Formula, Symmetry, Method, Theoretical least direct gap [eV], Theoretical band gap with spin-orbit coupling [eV]
ZnCaSi3O8, "P-1, triclinic", HSE, 6.08, 6.08